Computed values

Calculations on F on O's site next to interstitial H in cubic Y2O3 in Ia-3 (charge -1, spin 1/2, about C1 symmetry, nucleus: Y with 5 O at 2.20 to 2.34 Å and 1 F at 2.35 Å, with the most spin) with PBEsol on HSE06 geometries (remark: hardly checked against measurements for such a metal; the orbital term is left out, and may be large; the isotropic part lacks core polarization) yield an isotropic part of the ⁸⁹Y hyperfine tensor of -57.0 MHz and a ⁸⁹Y dipolar hyperfine coupling constant T (A∥ = A_iso + 2T) of -2.45 MHz.